DFT results

PtSi, thin (100)-oriented layer, with a thickness of about 11 Å by PBE => work function 5.0 eV
Ti3Co3Ge2Si [P-6] by RPBE (remark: doubtful: it includes the strain energy of another functional's geometry) => formation energy -0.6 eV per atom
Sb3In2GaSe6Te3, sheet by LDA => calculated band gap 0.4 eV
CuAg2TaSe4 [P-42m, No. 111] by PBEsol => density 6.204 g/cm³, mean distance to the nearest neighbour 2.456 Å, lattice constant a 6.046 Å, lattice constant c 5.683 Å, mean distance from Cu to its 4 nearest neighbours 2.395 Å, mean distance from Ag to its 4 nearest neighbours 2.605 Å
LiGaO2 [P41212], (001) surface, 6.4 Å film by SevenNet-l3i5 (machine-learned potential) => surface energy 1.3 J/m²
TaVO5 [P21/m, No. 11] by PBE => formation energy -2.5 eV per atom
rock-salt PbTe [Fm-3m, No. 225], chlorine-on-tellurium substitution, site fraction 1/16 by PBEsol => lattice constant a 6.436 Å, mean distance from the doped site to its 6 nearest neighbours 3.249 Å, change in volume per atom -0.456 %
epsilon-Ag3Sn [Pmmn, No. 59], palladium-on-silver substitution (site 1 of 2), site fraction 1/24 by PBEsol => density of states within about 0.4 eV of the Fermi level 0.271 states/eV per atom
ordered HgSe0.5Te0.5 [R3m, No. 160] by PBEsol => formation energy -0.2 eV per atom
PbCdSnTe3 [P3m1, No. 156], neutral tin on the tellurium site (next to 3 Pb and 3 Sn), simulation box of 24 atoms by rSCAN => density of states within about 0.4 eV of the Fermi level 0.288 states/eV per atom
Rb2PdAgF6 [I4/mmm, No. 139], neutral missing fluorine atom, simulation box of 30 atoms by PBEsol => density of states within about 0.4 eV of the Fermi level 0.219 states/eV per atom
ordered CdTe0.75S0.25 [P-43m, No. 215] by PBE => highest zone-centre vibration of the computed cell 219.1 cm⁻¹